| crystal | case | functional | remark | lower limit of log10 of the uptake rate on Ru(0001) over that on fluorinated SiO2 (150 °C) | lower limit of log10 of the uptake rate on Ru(0001) over that on fluorinated SiO2 (250 °C) | lower limit of log10 of the uptake rate on Ru(0001) over that on fluorinated SiO2 (350 °C) | upper limit of log10 of the uptake rate on Ru(0001) over that on fluorinated SiO2 (150 °C) | upper limit of log10 of the uptake rate on Ru(0001) over that on fluorinated SiO2 (250 °C) | upper limit of log10 of the uptake rate on Ru(0001) over that on fluorinated SiO2 (350 °C) |
|---|---|---|---|---|---|---|---|---|---|
| bare Ru(0001) versus amorphous SiO2 with 4.1 F per nm² | initial uptake of RuO4 with no inhibitor, precursor at 10 Pa | transition-state theory on rev-vdW-DF2//r2SCAN+rVV10 (no better than guessing on published processes) | this method missed its lab check on sticking probabilities; first steps on ideal surfaces, not a film's selectivity; one patch of a glass that a learned potential made; the limits are for a further step that takes 1 s or no time; the slab has a lower form; this approach missed its lab check on selectivity; uptake on Ru(0001) may be too high; uptake on fluorinated SiO2 may be too high | 12.4 | 10.8 | 9.7 | 25.1 | 23.5 | 22.4 |